First-principles data

P at the (114)[1-10] Σ9 STGB of fcc Cu, substitutional at Cu site, 0.92 solute atoms/nm² by r2SCAN + Landauer transport (remark: this method missed its lab check on pure metals' clean boundaries; a lower structure may exist; may not be converged) -> segregation-induced change in GB specific resistance 0.081 fΩ m², AR 0.199 fΩ m², electron reflection coefficient R (mean) 18.4 %, Landauer–Büttiker conductance per unit area 0.9240 ×10¹⁵ S/m²
formation of Sn(N(CH3)2)Cl3 and Al(N(CH3)2)2Cl from SnCl4 and Al(N(CH3)2)3 via gas-phase ligand exchange by r2SCAN-D4//ωB97X-D3(BJ) (remark: not checked against measurements) -> H(products) − H(reactants) at 298 K -20.0 kJ mol⁻¹
amorphous oxide of In and Zn in the atomic ratio 1:3, O atom (bonded to 2 In and 2 Zn; 3.28 Å from the defect) at an O vacancy holding two H (charge 0; as two H on metals; the missing O was bonded to 4 Zn; nearest metals Zn at 1.7 Å, Zn at 2.0 Å, Zn at 2.5 Å, Zn at 3.1 Å and Zn at 3.4 Å) by r2SCAN (remark: such values missed their lab check; a learned potential made the glass; includes a lasting rearrangement of the glass; the sign means little, as η is near 1) -> ¹⁷O quadrupolar coupling constant C_Q -1.65 MHz, asymmetry parameter η of the electric field gradient tensor 0.92
Ni(CH3NC(CH3)NCH2) adsorbed on Ni/Si-terminated NiSi(010) (axes b < a < c) by r2SCAN+rVV10//rev-vdW-DF2 (remark: the same calculation in rev-vdW-DF2 missed its lab check) -> ΔEf [Ni(s), CH4(g), NH3(g), H2(g) reference] 2.20 eV
GaAs, Ga_{As}–Si_{As} complex, charge 0, spin 1/2, about C1 symmetry, nucleus: Ga with 3 As at 2.43 to 2.47 Å and 1 Ga at 2.52 Å, 2.52 Å from the atom with the most spin by r2SCAN on HSE06 geometries (remark: sensitive to the k-mesh; the isotropic part lacks core polarization; in a test radical the isotropic part was over 25% off the all-electron value) -> gallium-69 contact hyperfine constant 155 MHz, Ga-69 dipolar hyperfine constant A_dip (A∥ = A_iso + 2A_dip) 47.9 MHz
amorphous oxide of Ga and Zn in the atomic ratio 2:1, Zn atom (bonded to 4 O; 3.41 Å from the defect) at an O vacancy (charge +2; the missing O was bonded to 2 Ga and 1 Zn; nearest metals Zn at 2.2 Å, Ga at 2.9 Å, Ga at 3.4 Å, Ga at 3.4 Å and Zn at 3.4 Å) by LAK on r2SCAN geometries (remark: such values missed their lab check; a learned potential made the glass; includes a lasting rearrangement of the glass) -> ⁶⁷Zn NQCC (C_Q) 22.6 MHz
Ge(100)-(2×1), with one OH and one H on each dimer, and every OH on the same side of the row, surface O atom (bonded to Ge, and to Ti of the adsorbate; 0.1 Å above the adsorbate-free surface's top heavy atom) beside the adsorbed product of the step O-H* + Ti(OiPr)4 → O-Ti(OiPr)3* + iPrOH, coverage 0.78 per nm² by HSE06 ΔSCF on r2SCAN+rVV10 geometries (remark: its lab check passed, but had no case like this; the product may have lower forms) -> binding energy Eb of the oxygen 1s level with respect to the vacuum level of the surface without adsorbates (calibrated to one measured line) 534.99 eV
corundum (Al2O3), Si_{Al}–O_{i} complex, charge state -3 by r2SCAN -> atoms-in-molecules (AIM) charge of one oxygen atom 2.5 Å from the defect's center -1.64 e, atoms-in-molecules (AIM) charge of one aluminum atom 3.1 Å from the defect's center 2.50 e, atoms-in-molecules (AIM) charge of one aluminum atom 3.2 Å from the defect's center 2.45 e, O Bader charge (mean of 2 atoms, 3.5 Å from defect centre) -1.67 e, atoms-in-molecules (AIM) charge of one oxygen atom 3.6 Å from the defect's center -1.67 e, atoms-in-molecules (AIM) charge of one oxygen atom 3.8 Å from the defect's center -1.65 e
aqueous cleavage of the Si-Ge bond of SiH-Ge at a corner of a ten-atom cage cut from silicon and capped with H, as on a (111) face, with Si elsewhere (a cluster model of SiGe) by HF2⁻, extra explicit waters: 3, etchant: 1 M, mechanism: associative by LC-ωPBE-D3(BJ)/SMD//B3LYP-D4 (remark: this method missed its lab check; rough, as its top isn't a saddle; ωB97M-V's barriers for Ge and SiGe are far above those from measured etch rates) -> effective activation Gibbs energy at 25 °C (maximum rise above the lowest preceding minimum, reactants included) 118.5 kJ mol⁻¹, common logarithm of the transition-state theory (TST) rate per bond per second in 1 molar etchant at 25 °C -8.0
amorphous oxide of In and Ga in the atomic ratio 1:2, O atom (bonded to 1 In and 2 Ga; 3.83 Å from the defect) at interstitial H (charge -1; as H on metal; nearest metals Ga at 1.8 Å, In at 2.0 Å, In at 2.7 Å, Ga at 3.2 Å and In at 3.4 Å) by r2SCAN (remark: such values missed their lab check; a learned potential made the glass; usually not the lowest form at this charge; the sign means little, as η is near 1) -> ¹⁷O quadrupolar coupling constant C_Q 4.77 MHz, asymmetry parameter η of the electric field gradient tensor 0.90
H2 adsorbed on bare rutile TiO2(110), coverage 0.87 per nm², intact by ωB97M-V//r2SCAN+rVV10 (remark: depends on the slab's thickness) -> electronic adsorption energy ΔE_ads, exothermic negative -0.20 eV
α-cristobalite SiO2(101) with 4.9 single silanols per nm², those unreacted O-H bonds that were held in place (3 per cell) around the step O-SiMe3* + MoO2Cl2 → O-MoO2Cl* + SiMe3Cl (earlier: SiMe3(NMe2) binds at O-H and loses NMe2 as HNMe2), 1.6 nm² cell by finite-field PBEsol (remark: not checked against measurements; the product may have lower forms; each bond is taken as a local mode) -> total stretching-mode intensity IIR after the reaction step (surface-normal field) 30 km/mol
the aqueous cleavage of the Si-O bond of Si(CH3)(OH)2-OSiH3 (a cluster model of a low-k organosilicate) by F⁻, 2 further explicit waters, etchant at 1 mol/L, associative path by B3LYP-D4/C-PCM (remark: this method missed its lab check) -> rise in G at 25 °C evaluated between the same two points as the ωB97M-V barrier 65.7 kJ mol⁻¹
hydroxylated m-HfO2(001) surface at a bridging OH coverage of 7.6 nm⁻², band of the Hf-Cl stretch of Cl bonded to Hf (mixed with the Hf-O stretch of OH bonded to two Hf; one mode per cell) at the reacting site before the step O-H* + (O)2HfCl2* → (O)3HfCl* + HCl (earlier: HfCl4 binds at O-H and loses Cl as HCl, then the grafted group loses Cl as HCl to another O-H; one surface proton had also moved), cell area 1.1 nm² by PBEsol (remark: such values missed their lab check in r2SCAN+rVV10; less sure, as it couples to atoms that were held) -> harmonic frequency 366 cm-1
P42/nmc tetragonal HfO2, Al on 12.5% of cation sites, compensating O vacancies on 3.12% of O sites, εxx = εyy = -2% referred to the polar phase's (001) plane, this phase's own lowest-energy orientation, one SQS realization, Hf28Al4O62 by r2SCAN (remark: the same calculation in r2SCAN+rVV10 missed its lab check; a more distorted form of the stress-free polar phase is lower; the tetragonal cell is distorted, and is tetragonal only on average) -> total energy relative to the ferroelectric orthorhombic (Pca2_1) film -53.2 meV per formula unit
RhSi in Pnma, orthorhombic, Ni_{Si} defect by optB86b-vdW on r2SCAN geometries (remark: not checked against measurements) -> defect formation energy of dissolved Ni, chemical potentials fixed by bulk Ni and bulk Si 2.68 eV